- IrPd₃ (Pm3̄m): vdW-DF-cx volume per atom 14 Å3/atom
- FrCs₃Br₄ (Cmmm), biaxially strained by -2.25% in the (010) plane: PET-MAD-S 1.6+D3(BJ) (machine-learned potential) volume per atom 47 Å3/atom
- Mo₃WO₁₂ (Cm), at a pressure of 4 GPa: DFT-PBEsol volume per atom 14 Å3/atom
- RbNaAuBi (Ama2): DFT-PBEsol volume per atom 33 Å3/atom
- Hf₄CO₃ (P4/mmm): DFT (LDA) volume per atom 11 Å3/atom
- Cu₅NiCo₂ (I4/mmm): PET-OMat-S (machine-learned potential) volume per atom 11 Å3/atom
- RhPt₃ (Pm3̄m): AM05 volume per atom 15 Å3/atom
- Ni2GeO4 (Fd-3m), at 12 GPa: DFT-HSE06 volume per atom 9 Å3/atom